compound	symmetry	case	theory	remark	result	measured
Sn2Si2CGe3	Cmm2, orthorhombic	-	SOGGA	-	volume 21 Å³/atom	-
Pb4Sn2S3Se3	Cm	-	HSE06 hybrid DFT	-	lattice constant a 22.23 Å; lattice constant b 4.252 Å; lattice constant c 7.481 Å; density 6.970 g/cm³; mean distance to the nearest neighbour 2.821 Å; β of the conventional cell 109.5 °	-
gupeiite (triiron silicide)	-	FM	DFT (PBEsol)	-	net moment 1.2 μB/atom	Fe3Si (D0_3 (AlFe3 type), Fm-3m): saturation moment per atom 1.21 μB (6.5 K)
Mg4STe3	R3m, rhombohedral	-	DFT-LDA	without LO-TO splitting	top optical phonon 369 cm-1	-